Simulation summary

compound	space group	theory	volume [Å³/atom]
monoclinic C10H6Br2Cl4CuN2	C2/c	r2SCAN+rVV10	14.7
triclinic Ca4MgAl2Si3O14	P1	r2SCAN meta-GGA	12.6